Computed values

| Formula | Case | Theory | Net moment [μB per atom] |
|---|---|---|---|
| Ga3MnCa3Ge2 | (10-10)-oriented film, thickness ≈ 12 Å, indices referred to the ordered cell | DFT-PBEsol | 0.38 |